| Formula | Space group | Theory | Result |
|---|---|---|---|
| PdRh3 | P4/mmm, No. 123 | DFT-r2SCAN | Rh 4d partial density of states at the Fermi level per eV per Rh atom 1.40; Pd 4d partial density of states at the Fermi level per eV per Pd atom 1.31 |
| Mg4Pd5Ta | P4/mmm, No. 123 | DFT-r2SCAN | Ta 5d partial density of states at the Fermi level per eV per Ta atom 1.22; Pd 4d partial density of states at the Fermi level per eV per Pd atom 0.14 |
| MoPdTi4 | P4/mmm, No. 123 | DFT-r2SCAN | Ti 3d partial density of states at the Fermi level per eV per Ti atom 1.14; Mo 4d partial density of states at the Fermi level per eV per Mo atom 1.26; Pd 4d partial density of states at the Fermi level per eV per Pd atom 0.16 |
| Mg2MnTaN4 | P2/m | DFT-r2SCAN | Mn 3d partial density of states at the Fermi level per eV per Mn atom 0.46; Ta 5d partial density of states at the Fermi level per eV per Ta atom 0.29; N 2p partial density of states at the Fermi level per eV per N atom 0.11 |
| Pd6Au3In | P21/m | DFT-r2SCAN | Pd 4d partial density of states at the Fermi level per eV per Pd atom 0.55; Au 5d partial density of states at the Fermi level per eV per Au atom 0.18; In 5s partial density of states at the Fermi level per eV per In atom 0.12; In 5p partial density of states at the Fermi level per eV per In atom 0.23 |
| AlBa3O9Sn2 | P-3m1, No. 164 | DFT-r2SCAN | Ba 5d partial density of states at the Fermi level per eV per Ba atom 0.033; Al 3p partial density of states at the Fermi level per eV per Al atom 0.007; Sn 5s partial density of states at the Fermi level per eV per Sn atom 0.00; Sn 5p partial density of states at the Fermi level per eV per Sn atom 0.013; O 2p partial density of states at the Fermi level per eV per O atom 0.63 |
| AgBa5Pt2 | I4/mcm, No. 140 | DFT-r2SCAN | Ba 5d partial density of states at the Fermi level per eV per Ba atom 0.70; Pt 5d partial density of states at the Fermi level per eV per Pt atom 0.10; Ag 4d partial density of states at the Fermi level per eV per Ag atom 0.025 |
| Al5Co2Sr | Immm, No. 71 | DFT-r2SCAN | Sr 4d partial density of states at the Fermi level per eV per Sr atom 0.38; Co 3d partial density of states at the Fermi level per eV per Co atom 1.11; Al 3p partial density of states at the Fermi level per eV per Al atom 0.33 |